DFT results

| Crystal | Space group | Case | Functional | Result |
|---|---|---|---|---|
| monoclinic HfO2 | P21/c | Y on Hf's site next to a vacancy of O, charge 0, spin 1/2, on the O site with 3 Hf at a mean 2.08 Å, about C1 symmetry, nucleus: O with 3 Hf at 2.05 to 2.11 Å, 2.11 Å from the atom with the most spin | PBEsol on HSE06 geometries | isotropic hyperfine interaction with the oxygen-17 nucleus -4.27 MHz; A_dip(¹⁷O) (A∥ = A_iso + 2A_dip) -2.84 MHz; net spin within the atom's Voronoi cell 0.048 electrons |
| α-quartz SiO2 | P3221 | Al on Si's site next to C on Si's site, charge 0, spin 1/2, about C1 symmetry, nucleus: O with 2 Si at 1.61 to 1.62 Å, 2.53 Å from the atom with the most spin | DD-PBE0 on HSE06 geometries | isotropic hyperfine interaction with the oxygen-17 nucleus -15.2 MHz; A_dip(¹⁷O) (A∥ = A_iso + 2A_dip) -6.04 MHz; eQV_zz/h at the ¹⁷O nucleus -5.20 MHz; net spin within the atom's Voronoi cell 0.030 electrons |